Computed values

According to r2SCAN meta-GGA, Te impurity at the Σ9 (221)[1-10] symmetric tilt grain boundary in face-centered cubic Cu (area per solute atom of 0.77 nm²) (remark: not checked against measurements) has a surface segregation energy from a substitutional site in bulk Cu, solute at its most stable site on either fracture surface (negative if bound) of -3.22 eV.